First-principles data

According to DFT (r2SCAN), an O atom (bonded to 1 Ga and 3 Zn; 3.16 Å from the defect) at interstitial H (charge +1; as a hydroxyl; nearest metals Zn at 2.5 Å, Zn at 2.5 Å, Zn at 2.5 Å, Zn at 2.9 Å and Ga at 2.9 Å) in amorphous gallium-zinc oxide (1:2 Ga:Zn) (remark: such values missed their lab check; a learned potential made the glass) has a quadrupole coupling C_Q of ¹⁷O of 2.16 MHz and a field-gradient asymmetry η of 0.82.
At the LAK on r2SCAN geometries level, an O atom (bonded to 3 Ga; 3.72 Å from the defect) at an O vacancy holding two H (charge 0; as two H on metals; the missing O was bonded to 1 In and 2 Ga; nearest metals Ga at 1.9 Å, In at 2.4 Å, In at 3.1 Å, Ga at 3.3 Å and Ga at 3.4 Å) in amorphous indium-gallium oxide (1:2 In:Ga) (remark: such values missed their lab check; a learned potential made the glass; includes a lasting rearrangement of the glass) shows a quadrupole coupling C_Q of ¹⁷O of 4.13 MHz.
At the HSE06 on r2SCAN geometries level, an O atom (bonded to 2 In and 2 Zn; 3.94 Å from the defect) at interstitial H (charge +1; as a hydroxyl; nearest metals Zn at 2.2 Å, Ga at 2.4 Å, In at 2.5 Å, In at 2.8 Å and In at 2.9 Å) in a-In–Ga–Zn–O with cation ratio In:Ga:Zn = 5:1:3 (remark: such values missed their lab check; a learned potential made the glass) shows a quadrupole coupling C_Q of ¹⁷O of 3.26 MHz.
At the HSE06 on r2SCAN geometries level, an O atom (bonded to 1 In and 2 Ga; 3.84 Å from the defect) at an O vacancy holding one H (charge +1; as H on metal; the missing O was bonded to 3 Ga; nearest metals Ga at 1.8 Å, Ga at 2.0 Å, Ga at 2.1 Å, Ga at 2.8 Å and Ga at 3.4 Å) in a-In–Ga–Zn–O with cation ratio In:Ga:Zn = 1:4:1 (remark: such values missed their lab check; a learned potential made the glass) shows a quadrupole coupling C_Q of ¹⁷O of 4.24 MHz.